Computed values

An In atom (bonded to 6 O at 2.09 to 2.43 Å) in amorphous In-Ga-Zn oxide (In:Ga:Zn = 3:2:1) (defect-free, quenched sample 3) was studied in HSE06 on r2SCAN geometries (remark: such values missed their lab check, which had only other elements; a learned potential made the glass; the sign means little, as η is near 1), where its quadrupole coupling C_Q of ¹¹⁵In equals 268 MHz.
An In atom (bonded to 6 O; to 5 O without the defect; 3.44 Å from the defect) at an O vacancy holding two H (charge +2; as one H on metal and a hydroxyl; the missing O was bonded to 3 In; nearest metals In at 2.2 Å, In at 2.3 Å, In at 2.4 Å, In at 3.2 Å and In at 3.2 Å) in non-crystalline In$_{2}$O$_{3}$ was studied in HSE06 on r2SCAN geometries (remark: such values missed their lab check, which had only other elements; a learned potential made the glass), where its quadrupole coupling C_Q of ¹¹⁵In equals -340 MHz.
Within HSE06 on r2SCAN geometries, an In atom (bonded to 5 O; 3.77 Å from the defect) at an O vacancy holding one H (charge +1; as H on metal; the missing O was bonded to 1 In, 2 Ga and 1 Zn; nearest metals Ga at 1.8 Å, Zn at 1.8 Å, In at 2.2 Å, Ga at 2.9 Å and In at 3.7 Å) in amorphous mixed oxide of indium, gallium and zinc in the atomic proportions 2:1:1 (remark: such values missed their lab check, which had only other elements; a learned potential made the glass) is found to have a quadrupole coupling C_Q of ¹¹⁵In of 237 MHz.
An In atom (neighbours O at 2.15, 2.19, 2.20 and 2.20 Å; H at 1.74 Å; nearest metal Zn at 3.08 Å; 1.74 Å from the defect) at an O vacancy with one H 3.7 Å away (charge -1; as H on metal; the missing O was bonded to 1 In and 2 Zn; the metals nearest to the vacant site are Zn at 1.7 Å, In at 1.8 Å, Zn at 1.8 Å, Zn at 3.0 Å and In at 3.4 Å) in In-Zn-O in the amorphous phase (In:Zn at. ratio 2:1) was studied in LAK on r2SCAN geometries (remark: such values missed their lab check, which had only other elements; a learned potential made the glass; it may ionize in a larger cell; metals trap two of the electrons, and in HSE06 such forms are almost never as stable as charge +1), where its quadrupole coupling C_Q of ¹¹⁵In equals -296 MHz and its field-gradient asymmetry η equals 0.37.
Within HSE06 on r2SCAN geometries, an In atom (bonded to 5 O; 3.67 Å from the defect) at interstitial H (charge -1; as H on metal; nearest metals In at 1.8 Å, Ga at 2.3 Å, In at 2.9 Å, In at 2.9 Å and In at 3.7 Å) in amorphous mixed oxide of indium, gallium and zinc in the atomic proportions 10:1:1 (remark: such values missed their lab check, which had only other elements; a learned potential made the glass; usually not the lowest form at this charge; the sign means little, as η is near 1) is found to have a quadrupole coupling C_Q of ¹¹⁵In of 142 MHz.
Within r2SCAN, an In atom (bonded to 5 O; to 4 O without the defect; 2.70 Å from the defect) at an O vacancy holding two H (charge +2; as one H on metal and a hydroxyl; the missing O was bonded to 4 In; nearest metals In at 2.1 Å, In at 2.3 Å, In at 2.5 Å, In at 2.6 Å and Ga at 3.3 Å) in amorphous mixed oxide of indium, gallium and zinc in the atomic proportions 4:1:1 (remark: such values missed their lab check, which had only other elements; a learned potential made the glass; the sign means little, as η is near 1) is found to have a quadrupole coupling C_Q of ¹¹⁵In of 276 MHz and a field-gradient asymmetry η of 0.98.
Within HSE06 on r2SCAN geometries, an In atom (bonded to 5 O; 2.69 Å from the defect) (the lower in coupling of 2 such) at interstitial H (charge +1; as a hydroxyl; nearest metals Zn at 2.4 Å, Zn at 2.5 Å, In at 2.6 Å, In at 2.7 Å and In at 2.7 Å) in In-Zn-O in the amorphous phase (In:Zn at. ratio 1:3) (remark: such values missed their lab check, which had only other elements; a learned potential made the glass; the sign means little, as η is near 1) is found to have a quadrupole coupling C_Q of ¹¹⁵In of -193 MHz.
Within r2SCAN, an In atom (bonded to 5 O; 3.93 Å from the defect) at interstitial H (charge -1; as a hydroxyl; nearest metals Zn at 2.6 Å, In at 2.6 Å, In at 2.9 Å, In at 2.9 Å and In at 3.0 Å) in amorphous In-Ga-Zn oxide (In:Ga:Zn = 2:1:2) (remark: such values missed their lab check, which had only other elements; a learned potential made the glass; it may ionize in a larger cell; metals trap two of the electrons, and in HSE06 such forms are almost never as stable as charge +1) is found to have a quadrupole coupling C_Q of ¹¹⁵In of 195 MHz and a field-gradient asymmetry η of 0.47.
An In atom (bonded to 5 O and 1 H; to 6 O without the defect; 2.01 Å from the defect) at an O vacancy holding one H (charge -1; as H on metal; the missing O was bonded to 4 In; nearest metals In at 2.0 Å, In at 2.3 Å, In at 2.3 Å, In at 2.3 Å and In at 3.6 Å) in In-Ga-O in the amorphous phase (In:Ga at. ratio 3:1) was studied in HSE06 on r2SCAN geometries (remark: such values missed their lab check, which had only other elements; a learned potential made the glass; it may ionize in a larger cell; metals trap two of the electrons, and in HSE06 such forms are almost never as stable as charge +1), where its quadrupole coupling C_Q of ¹¹⁵In equals -137 MHz.
Within HSE06 on r2SCAN geometries, an In atom (with a share of the trapped electrons; neighbours O at 2.23, 2.33, 2.41 and 2.53 Å; nearest metal Ga at 3.05 Å; 3.9 Å from the defect) at interstitial H (charge -1; as a hydroxyl; nearest metals Ga at 2.3 Å, Ga at 2.5 Å, Ga at 2.5 Å, Ga at 2.6 Å and Ga at 2.7 Å) in amorphous In-Ga-Zn oxide (In:Ga:Zn = 1:4:1) (remark: such values missed their lab check, which had only other elements; a learned potential made the glass; it may ionize in a larger cell; metals trap two of the electrons, and in HSE06 such forms are almost never as stable as charge +1) is found to have a quadrupole coupling C_Q of ¹¹⁵In of -237 MHz and a field-gradient asymmetry η of 0.29.
An In atom (bonded to 5 O and 1 H; to 6 O without the defect; 2.03 Å from the defect) at an O vacancy holding one H (charge -1; as H on metal; the missing O was bonded to 4 In; nearest metals In at 1.8 Å, In at 1.9 Å, In at 2.1 Å, In at 2.8 Å and Ga at 3.7 Å) in amorphous mixed oxide of indium, gallium and zinc in the atomic proportions 5:1:3 was studied in LAK on r2SCAN geometries (remark: such values missed their lab check, which had only other elements; a learned potential made the glass; it may ionize in a larger cell; metals trap two of the electrons, and in HSE06 such forms are almost never as stable as charge +1), where its quadrupole coupling C_Q of ¹¹⁵In equals -156 MHz.
Within LAK on r2SCAN geometries, an In atom (bonded to 6 O; 3.67 Å from the defect) at an O vacancy holding one H (charge +1; as H on metal; the missing O was bonded to 2 Ga and 1 Zn; nearest metals Ga at 1.8 Å, Ga at 1.9 Å, Zn at 2.2 Å, Ga at 2.9 Å and Zn at 3.4 Å) in amorphous mixed oxide of indium, gallium and zinc in the atomic proportions 1:3:2 (remark: such values missed their lab check, which had only other elements; a learned potential made the glass) is found to have a quadrupole coupling C_Q of ¹¹⁵In of 126 MHz.
Within HSE06 on r2SCAN geometries, an In atom (bonded to 7 O; 3.75 Å from the defect) at interstitial H (charge -1; as a hydroxyl; nearest metals Ga at 2.3 Å, In at 2.4 Å, In at 2.5 Å, In at 2.7 Å and In at 2.8 Å) in amorphous In-Ga oxide (In:Ga = 2:1) (remark: such values missed their lab check, which had only other elements; a learned potential made the glass; it may ionize in a larger cell; metals trap two of the electrons, and in HSE06 such forms are almost never as stable as charge +1) is found to have a quadrupole coupling C_Q of ¹¹⁵In of -199 MHz.
An In atom (bonded to 5 O at 2.09 to 2.18 Å) in amorphous In-Ga oxide (In:Ga = 1:1) (defect-free, quenched sample 6) was studied in r2SCAN (remark: such values missed their lab check, which had only other elements; a learned potential made the glass), where its quadrupole coupling C_Q of ¹¹⁵In equals -121 MHz and its field-gradient asymmetry η equals 0.72.
An In atom (bonded to 6 O; to 7 O without the defect; 2.45 Å from the defect) at an O vacancy (charge +2; the missing O was bonded to 2 In and 2 Ga; nearest metals In at 2.0 Å, Ga at 2.3 Å, Ga at 2.4 Å, In at 2.5 Å and In at 3.5 Å) in In-Ga-O in the amorphous phase (In:Ga at. ratio 1:2) was studied in LAK on r2SCAN geometries (remark: such values missed their lab check, which had only other elements; a learned potential made the glass), where its quadrupole coupling C_Q of ¹¹⁵In equals -148 MHz.
An In atom (bonded to 6 O; 3.77 Å from the defect) at an O vacancy holding one H (charge +1; as H on metal; the missing O was bonded to 4 In; nearest metals In at 2.1 Å, In at 2.2 Å, In at 2.2 Å, In at 2.4 Å and In at 3.8 Å) in In-Zn-O in the amorphous phase (In:Zn at. ratio 5:1) was studied in LAK on r2SCAN geometries (remark: such values missed their lab check, which had only other elements; a learned potential made the glass; includes a lasting rearrangement of the glass), where its quadrupole coupling C_Q of ¹¹⁵In equals 138 MHz.